{"compound": "Y2GeS5", "space_group": "P2_1/c", "method": "r²SCAN + SOC", "energy separation of the spin-split valence bands [meV]": 0.00, "k-linear spin-splitting coefficient of the valence band [eV Å]": 0.00, "conduction-band spin splitting [meV]": 0.00, "conduction-band spin-splitting coefficient α [eV Å]": 0.00}
{"compound": "SrV(PO4)2", "space_group": "P-1", "method": "r²SCAN+U", "V NQCC (absolute value) [MHz]": 10.2, "highest-frequency V NQR line [MHz]": 2.11}
{"compound": "Rh3Bi", "space_group": "Pm-3m", "method": "DFT (r2SCAN)", "interband ε_2 at 3 eV": 19, "interband ε_2 at 5 eV": 8.3}
{"compound": "Mg2Pt3Zn2", "space_group": "C2/m", "method": "DFT (r2SCAN)", "calculated band-gap energy [eV]": 0.00}